Q: What does r2SCAN give for a Sb dopant on a Sr site in ferroelectric strontium bismuth tantalate?
A: The Bader charge of the Sb atom (defect charge +3) is 2.94 e and the Bader charge of the Sb atom (defect charge +1) is 2.00 e.

Q: What does ωB97M-V//ωB97X-D3(BJ) give for the gas-phase dissociation AlH2(SiMe3)⁺ → AlH2⁺ + SiMe3 (remark: not checked against measurements)?
A: The dissociation energy at 0 K is 2.00 eV.

Q: What does r2SCAN give for O_i in amorphous InGaZnO4 with a low mass density of 4.75 g/cm³ (charge -1, with O bonded to Ga at 1.84 Å, In at 2.09 Å, In at 2.21 Å) (remark: a learned potential made the glass)?
A: The Bader charge of that O is -1.29 e.

Task: estimate the r²SCAN-D4//ωB97X-D3(BJ) result for the gas-phase dissociation AlHBr → AlBr + H (remark: not checked against measurements).
Answer: bond dissociation energy at 0 K 1.76 eV

Task: estimate the RPBE//rev-vdW-DF2 result for an adlayer of CH2CHCH2 on Ni-terminated δ-Ni2Si(100) (axes b < a < c) (1.05 nm² cell) (remark: not checked against measurements).
Answer: mean formation energy per adsorbate (1.0 per nm², against CH4(g) and H2(g)) 2.94 eV, mean formation energy per adsorbate (1.9 per nm², against CH4(g) and H2(g)) 2.99 eV, mean formation energy per adsorbate (2.9 per nm², against CH4(g) and H2(g)) 3.09 eV, mean formation energy per adsorbate (3.8 per nm², against CH4(g) and H2(g)) 3.31 eV, mean formation energy per adsorbate (4.8 per nm², against CH4(g) and H2(g)) 3.71 eV and mean formation energy per adsorbate (5.7 per nm², against CH4(g) and H2(g)) 4.07 eV

Q: What does r²SCAN-D4/SMD//B3LYP-D4 give for the aqueous cleavage of the Si-C bond of SiF3-CH3 (a cluster model of a low-k organosilicate) by OH⁻ (2 further explicit waters, etchant at 1 mol/L, associative path) (remark: this method missed its lab check; the change with temperature is unreliable)?
A: The log10 of the Eyring rate per bond in s⁻¹ (80 °C, 1 mol/L of etchant) is -6.2.

Q: What does rev-vdW-DF2 give for the reaction Ni(tmeda)(C2H5)Cl* + H* → Ni(tmeda)Cl* + C2H6* on Al/Ni-terminated NiAl(110) (tmeda: tetramethylethylenediamine) (remark: further bonds break past the saddle)?
A: The Ni-C distance in the transition state (breaking bond) is 2.02 Å, the C-H distance in the transition state (forming bond) is 1.60 Å, the magnitude of the transition state's imaginary frequency (rigid slab) is 774 cm-1, the net Bader charge on the adsorbate in the transition state is -0.16 e and the zero-point correction to the forward barrier is -0.04 eV.

Q: What does B2GP-PLYP-D3(BJ)//ωB97X-D3(BJ) give for the gas-phase dissociative electron attachment e⁻ + AlMe2(OiPr) → AlMe(OiPr)⁻ + CH3 (remark: not checked against measurements)?
A: The thermochemical threshold energy at 0 K is 2.41 eV.

Q: What does B2GP-PLYP-D3(BJ)//ωB97X-D3(BJ) give for the gas-phase dissociative ionization e⁻ + Ge(OH)(dmap) → Ge(OH)⁺ + dmap + 2 e⁻ (dmap: 1-dimethylamino-2-propoxo) (remark: not checked against measurements)?
A: The thermochemical threshold energy at 0 K is 11.47 eV.

Q: What does LDA give for Si-substituted HfO2 in the antipolar orthorhombic Pbca structure (6.25% of cation sites) with uncompensated vacancies on 1.56% of the O sublattice (stress-free, one quasi-random Hf30Si2O63 cell) (remark: not checked against measurements)?
A: The energy relative to the polar Pca21 phase is 2.0 meV per formula unit.

Task: estimate the rev-vdW-DF2 result for TaCl5 adsorbed on bare Ir(111) (coverage 0.98 per nm², intact) (remark: the same calculation in r2SCAN+rVV10 missed its lab check).
Answer: adsorption energy (negative if bound) -2.35 eV

Q: What does r2SCAN give for 3C-SiC (F-43m) with Al on 3.7% of the Si sites (1.8×10²¹ cm⁻³) (periodic array of neutral dopants, at the undoped r2SCAN lattice, no spin-orbit coupling) (remark: not checked against measurements)?
A: The Fermi level below the valence band edge (undoped host with as many holes in rigid bands) is 0.180 eV and the density of states at the Fermi level (undoped host with as many holes in rigid bands) is 1.4e+22 per eV per cm³.

Q: What does B3LYP-D4/C-PCM give for the second transition state for cleavage of the Si-N bond in the silicon nitride cluster model Si(NH2)(OH)2-NH2 by aqueous OH⁻ (3 further explicit waters, etchant at 1 mol/L, associative path; at this point: H transfer)?
A: The Si-N distance (bond to the leaving group) is 1.756 Å and the magnitude of the imaginary frequency is 827 cm-1.

Q: What does PBEsol give for B19 AuCd?
A: The lattice constant a is 4.7721 Å, the lattice constant b is 3.0935 Å and the lattice constant c is 4.9302 Å.
In the lab, AuCd (Pmma) shows a = 4.76 Å (β', oP4, on the paper's own axes).

Task: estimate the harmonic transition-state theory on RPBE//rev-vdW-DF2 result for the reaction Co(PF3)* → Co* + PF3* on Co/Si-terminated CoSi(100).
Answer: log10 of the forward rate constant in s⁻¹ (200 °C) 9.8, log10 of the forward rate constant in s⁻¹ (300 °C) 10.3, log10 of the forward rate constant in s⁻¹ (400 °C) 10.7 and log10 of the backward rate constant in s⁻¹ (300 °C, per site at unit coverages) 9.6

Q: What does ωB97M-V//ωB97X-D3(BJ) give for the gas-phase dissociation SiCl2(NMe2)2⁺ → SiCl2(NMe2)⁺ + NMe2 (remark: not checked against measurements)?
A: The dissociation energy at 0 K is 2.71 eV.